First-principles data

When the Ni-F pair (Ni on Cu's site and F on Cu's site) in Cu (space group Fm-3m) (108-site supercell, 3.00 Å apart, on lattice sites 2.53 Å apart, sharing no host neighbours) is calculated with DFT-r2SCAN, the change in the relaxation volume on pairing is 0.2 Å³, the largest displacement of a host atom is 0.09 Å, the Bader charge of Ni is -0.05 e, the shortest Ni-Cu distance is 2.50 Å, the displacement of Ni off the lattice site is 0.03 Å and the Bader charge of F is -0.75 e.